Computed values

compound; space group; case; theory; remark; result
trigonal MoSiGe; P3₂12, #153; -; r2SCAN meta-GGA; -; volume 14.1 Å³ per atom
tetragonal In₂Ga₃As₅; I4̄m2, #119; with the lattice vectors of In₂Ga₃Sb₅; r2SCAN meta-GGA; -; lowest optical phonon at the zone centre (negative if imaginary) 46.09 cm⁻¹
tetragonal BaRhAl₄Si₂; P4/mmm, #123; -; PET-OMat-S (machine-learned potential); without LO-TO splitting; highest zone-center phonon 357 cm⁻¹
tetragonal HfTaIn₄; P4/mmm, #123; -; HSE03; -; "density of states within about 0.4 eV of the Fermi level 0.405 states/eV per atom; energy of mixing from HfIn2 and TaIn2 in the P4/mmm structure -3.518 meV/atom"
Sn3Ge2; Imm2; -; GFN1-xTB (tight binding); -; bulk modulus 64 GPa
triclinic Y₂In₂Se₃S₃; P1, #1; -; BEEF-vdW; -; volume 26.8 Å³ per atom
hexagonal VPtGa; P6̄2m, #189; -; optB86b-vdW+SOC; -; "density of states within about 0.2 eV of the Fermi level 0.990 states/eV per atom; largest spin moment on one atom 0.519 μB; largest orbital moment on one atom, in size 0.037 μB"
orthorhombic W₂RuNi; Pmm2, #25; -; HSE06 hybrid DFT; -; "mean Fermi velocity 4.374 10⁵ m/s; shear modulus (Hill average) 99.08 GPa; Young's modulus (Hill average) 268.8 GPa; Poisson's ratio (Hill average) 0.356; longitudinal speed of sound in a polycrystal 5.296 km/s; transverse speed of sound in a polycrystal 2.502 km/s"
tetragonal Mg₂YFe₂; I4/mmm, #139; -; HSE06 hybrid DFT; "doubtful: the run may have ended in a false, metastable or unconverged electronic or spin state; without LO-TO splitting"; highest zone-center phonon 298 cm⁻¹
tetragonal TiAl₂Si; I4/mmm, #139; -; TM; -; formation energy -0.47 eV per atom
rhombohedral MnHfBr₆; R3̄, #148; -; DFT (PBEsol); -; magnetic moment 0.62 μB per atom
LiZnSbO4; I-4; -; PBEsol+U; -; "shear modulus (Hill average) 15.34 GPa; Young's modulus (Hill average) 41.42 GPa; elastic constant C11 44.84 GPa; elastic constant C12 39.80 GPa; elastic constant C13 54.61 GPa"
Pt4SiGe3; Pmm2; -; SOGGA; -; density of states within about 0.2 eV of the Fermi level 0.842 states/eV per atom
hexagonal NiSn; P6/mmm, #191; -; vdW-DF2; without LO-TO splitting; highest zone-center phonon 190 cm⁻¹
Ti2TaMoSi4; Pmm2; -; PET-OMat-S (machine-learned potential); -; lowest optical phonon at the zone centre (negative if imaginary) 97.25 cm⁻¹
orthorhombic Ti₂WAl₅; Pmm2, #25; -; DFT (PBEsol); -; phonon-limited resistivity at 300 K 38.3 μΩ cm